First-principles data

Within r²SCAN, K2IrAgH6 [P-3m1, No. 164] is found to have a Bader partial charge averaged over K sites of 0.83 e, a Bader partial charge averaged over Ir sites of 0.09 e, a Bader partial charge averaged over Ag sites of 0.22 e and a Bader partial charge averaged over H sites of -0.33 e. YSc4Zr [Amm2, No. 38] was studied in r²SCAN, where its Bader partial charge averaged over Y sites equals -0.10 e, its Bader partial charge averaged over Sc sites equals 0.65 e and its Bader partial charge averaged over Zr sites equals -2.14 e. CuGa2O(SeO3)3 [Pmna] was studied in r2SCAN+U, where its Bader partial charge averaged over Cu sites equals 1.29 e, its Bader partial charge averaged over Ga sites equals 2.04 e, its Bader partial charge averaged over Se sites equals 2.11 e and its Bader partial charge averaged over O sites equals -1.17 e. Within r²SCAN, LaNi4Au [F-43m] is found to have a Bader partial charge averaged over La sites of 1.40 e, a Bader partial charge averaged over Ni sites of -0.19 e and a Bader partial charge averaged over Au sites of -0.63 e. Within r²SCAN, CoPd4Cu [P4/mmm, No. 123] is found to have a Bader partial charge averaged over Co sites of 0.50 e, a Bader partial charge averaged over Pd sites of -0.19 e and a Bader partial charge averaged over Cu sites of 0.26 e. VMn3Ru4 [Pmmm, No. 47] was studied in r²SCAN, where its Bader partial charge averaged over V sites equals 1.18 e, its Bader partial charge averaged over Mn sites equals 0.69 e and its Bader partial charge averaged over Ru sites equals -0.81 e. Within r²SCAN, Pd7Pt2Ga2 [Imm2, No. 44] is found to have a Bader partial charge averaged over Pd sites of -0.13 e, a Bader partial charge averaged over Pt sites of -0.28 e and a Bader partial charge averaged over Ga sites of 0.74 e. C12H14Br2SiZr [C2/c, No. 15] was studied in r2SCAN+rVV10, where its Bader partial charge averaged over Zr sites equals 2.11 e, its Bader partial charge averaged over Si sites equals 2.94 e, its Bader partial charge averaged over C sites equals -0.39 e, its Bader partial charge averaged over H sites equals 0.07 e and its Bader partial charge averaged over Br sites equals -0.64 e. Within r²SCAN, AgPt2O6 [P-31m] is found to have a Bader partial charge averaged over Ag sites of 1.15 e, a Bader partial charge averaged over Pt sites of 1.81 e and a Bader partial charge averaged over O sites of -0.79 e. MgNiSn [Pnma, No. 62] was studied in r²SCAN, where its Bader partial charge averaged over Mg sites equals 1.56 e, its Bader partial charge averaged over Ni sites equals -0.95 e and its Bader partial charge averaged over Sn sites equals -0.61 e. BaTcO4Br [C2/m, No. 12] was studied in r2SCAN+rVV10, where its Bader partial charge averaged over Ba sites equals 1.67 e, its Bader partial charge averaged over Tc sites equals 2.63 e, its Bader partial charge averaged over O sites equals -0.89 e and its Bader partial charge averaged over Br sites equals -0.75 e. BaNi5InP2 [P4/mmm, No. 123] was studied in r²SCAN, where its Bader partial charge averaged over Ba sites equals 1.33 e, its Bader partial charge averaged over Ni sites equals -0.06 e, its Bader partial charge averaged over In sites equals 0.51 e and its Bader partial charge averaged over P sites equals -0.77 e. Ba2Pd8As [Amm2, No. 38] was studied in r²SCAN, where its Bader partial charge averaged over Ba sites equals 1.30 e, its Bader partial charge averaged over Pd sites equals -0.31 e and its Bader partial charge averaged over As sites equals -0.10 e. Ca6CuAg3 [P21/m, No. 11] was studied in r²SCAN, where its Bader partial charge averaged over Ca sites equals 1.24 e, its Bader partial charge averaged over Cu sites equals -1.79 e and its Bader partial charge averaged over Ag sites equals -1.89 e. Within r2SCAN+rVV10, C28H36N2 [P-1, No. 2] is found to have a Bader partial charge averaged over C sites of 0.06 e, a Bader partial charge averaged over H sites of 0.03 e and a Bader partial charge averaged over N sites of -1.34 e. Na3Cd3RuO8 [R-3m, No. 166] was studied in r²SCAN, where its Bader partial charge averaged over Na sites equals 0.88 e, its Bader partial charge averaged over Cd sites equals 1.30 e, its Bader partial charge averaged over Ru sites equals 2.30 e and its Bader partial charge averaged over O sites equals -1.10 e. Y2RhGeSi [C2/m, No. 12] was studied in r²SCAN, where its Bader partial charge averaged over Y sites equals 1.65 e, its Bader partial charge averaged over Rh sites equals -1.31 e, its Bader partial charge averaged over Ge sites equals -0.62 e and its Bader partial charge averaged over Si sites equals -1.37 e. Within r2SCAN+rVV10, Na2HgSnI6 [R3] is found to have a Bader partial charge averaged over Na sites of 0.86 e, a Bader partial charge averaged over Hg sites of 0.48 e, a Bader partial charge averaged over Sn sites of 0.95 e and a Bader partial charge averaged over I sites of -0.53 e. Within r²SCAN, Pd4Ge [Cmmm, No. 65] is found to have a Bader partial charge averaged over Pd sites of -0.15 e and a Bader partial charge averaged over Ge sites of 0.60 e. Within r2SCAN+rVV10, Rb2Au2Se3 [C2/c] is found to have a Bader partial charge averaged over Rb sites of 0.82 e, a Bader partial charge averaged over Au sites of -0.14 e and a Bader partial charge averaged over Se sites of -0.45 e. Within r²SCAN, Y6Au5Sn [Cmmm, No. 65] is found to have a Bader partial charge averaged over Y sites of 1.71 e, a Bader partial charge averaged over Au sites of -1.76 e and a Bader partial charge averaged over Sn sites of -1.47 e. HfZrAs [P-62m, No. 189] was studied in r²SCAN, where its Bader partial charge averaged over Hf sites equals 0.87 e, its Bader partial charge averaged over Zr sites equals 1.03 e and its Bader partial charge averaged over As sites equals -1.90 e. terbium disulfide (TbS2) [P4/nmm, No. 129] was studied in r²SCAN, where its Bader partial charge averaged over Tb sites equals 1.95 e and its Bader partial charge averaged over S sites equals -0.97 e. Within r2SCAN+rVV10, Cs4Ag2BiSb [Amm2, No. 38] is found to have a Bader partial charge averaged over Cs sites of 0.69 e, a Bader partial charge averaged over Ag sites of -0.34 e, a Bader partial charge averaged over Bi sites of -1.01 e and a Bader partial charge averaged over Sb sites of -1.05 e. Y8GeSb4Se3 [R-3m, No. 166] was studied in r2SCAN+rVV10, where its Bader partial charge averaged over Y sites equals 1.74 e, its Bader partial charge averaged over Ge sites equals -2.12 e, its Bader partial charge averaged over Sb sites equals -1.79 e and its Bader partial charge averaged over Se sites equals -1.54 e. Within r2SCAN+U, Mn3Cm2Sb3O14 [C2/m, No. 12] is found to have a Bader partial charge averaged over Mn sites of 1.67 e, an average QTAIM charge on Cm of 2.16 e, a Bader partial charge averaged over Sb sites of 3.10 e and a Bader partial charge averaged over O sites of -1.33 e. Within r²SCAN, Sr5Ag2Au [I4/mcm] is found to have a Bader partial charge averaged over Sr sites of 1.16 e, a Bader partial charge averaged over Ag sites of -1.62 e and a Bader partial charge averaged over Au sites of -2.37 e. Within r²SCAN, Sr10O(PO4)6 [P3] is found to have a Bader partial charge averaged over Sr sites of 1.67 e, a Bader partial charge averaged over P sites of 3.86 e and a Bader partial charge averaged over O sites of -1.59 e. Ba6AuSe2I3 [C2/m, No. 12] was studied in r2SCAN+rVV10, where its Bader partial charge averaged over Ba sites equals 1.30 e, its Bader partial charge averaged over Au sites equals -2.03 e, its Bader partial charge averaged over Se sites equals -1.52 e and its Bader partial charge averaged over I sites equals -0.90 e. Within r²SCAN, AgGa5Se4S4 [P-42m, No. 111] is found to have a Bader partial charge averaged over Ag sites of 0.33 e, a Bader partial charge averaged over Ga sites of 1.20 e, a Bader partial charge averaged over Se sites of -0.69 e and a Bader partial charge averaged over S sites of -0.89 e. Within r²SCAN, Ac2H2TeSe [P-3m1, No. 164] is found to have a Bader partial charge averaged over Ac sites of 1.97 e, a Bader partial charge averaged over H sites of -0.68 e, a Bader partial charge averaged over Te sites of -1.25 e and a Bader partial charge averaged over Se sites of -1.34 e. Within r2SCAN+rVV10, LiBa2GaSe4 [P21/m, No. 11] is found to have a Bader partial charge averaged over Li sites of 0.88 e, a Bader partial charge averaged over Ba sites of 1.47 e, a Bader partial charge averaged over Ga sites of 1.10 e and a Bader partial charge averaged over Se sites of -1.23 e.